First-principles data

Compound & Symmetry & System & Theory & E_strain [meV/atom] & Half-trace of the in-plane stress tensor (compression negative) [GPa] \\
\hline
PbCd2ZnSe4 & Pm & +2.4% biaxial strain in the (001) plane, other dimensions held & DFT (r2SCAN) & 7.883 & 1.772 \\
Si3CSn2 & Imm2, orthorhombic & (100) in-plane biaxial strain of -0.75% & PET-OMAD-S (machine-learned potential) & 1.102 & -1.135 \\